[r2SCAN+SOC] Ca2ScTaO6 in P21/c, electrons: Seebeck coefficient α for a doping density of 1e+18/cm³ at 900 K = -745 μV K⁻¹, Seebeck coefficient α for a doping density of 1e+19/cm³ at 900 K = -547 μV K⁻¹, Seebeck coefficient α for a doping density of 1e+20/cm³ at 900 K = -354 μV K⁻¹, Seebeck coefficient α for a doping density of 1e+21/cm³ at 900 K = -181 μV K⁻¹
[HSE06+SOC] Bi₂SeS₂ in R3̄m, free carriers (electrons): Seebeck coefficient α for a doping density of 1e+18/cm³ at 900 K = -238 μV K⁻¹, Seebeck coefficient α for a doping density of 1e+19/cm³ at 900 K = -281 μV K⁻¹, Seebeck coefficient α for a doping density of 1e+20/cm³ at 900 K = -124 μV K⁻¹